| Crystal | Theory | Remark | Result |
|---|---|---|---|
| ZrN on Si(001) | r2SCAN with HSE06 band edges | this method failed a lab check: a barrier's change between two nitrides or other such compounds on Si or Ge | ΦBn 0.323 eV; ΦBp 0.796 eV |
| Gd2BiO2(001) [I4/mmm]/BaO(100) [Fm-3m] stack, coincidence cell 2 | r2SCAN+rVV10 with HSE06 band edges | this method failed a lab check: a barrier's change between two metals on one substrate; 4f levels left out | ΦBn 1.92 eV; ΦBp 1.31 eV |
| Ca on BP(001) | r2SCAN with HSE06 band edges | this method failed a lab check: a barrier's change between two contacts on one III–V crystal; this method failed a lab check: a barrier's change between two nitrides or other such compounds on Si or Ge | ΦBn 0.641 eV; ΦBp 1.31 eV |
| MoN deposited on InAs(001) | r2SCAN with HSE06 band edges | this method failed a lab check: a barrier's change between two contacts on one III–V crystal; this method failed a lab check: a barrier's change between two nitrides or other such compounds on Si or Ge | ΦBn -0.671 eV; ΦBp 0.920 eV |
| Fd-3m LaNi2(111) on P63mc AlN(10-10), fit 2 | r2SCAN+rVV10 with HSE06 band edges | this method failed a lab check: a barrier's change between two metals on one substrate | ΦBn 2.86 eV; ΦBp 2.79 eV |
| Sc deposited on InGaP2(110) | r2SCAN with HSE06 band edges | this method failed a lab check: a barrier's change between two contacts on one III–V crystal; this method failed a lab check: a barrier's change between two nitrides or other such compounds on Si or Ge | ΦBn 0.823 eV; ΦBp 0.910 eV |
| Ta(110) on top of baddeleyite-type ZrO2(001) | r2SCAN+rVV10 with HSE06 band edges | - | ΦBn 1.02 eV |
| GaN/a-La0.6P0.4O1.9 interface | r2SCAN with hybrid band edges | a learned potential made the glass; this method failed a lab check: barrier for electrons | conduction band discontinuity (barrier for electrons) 3.51 eV |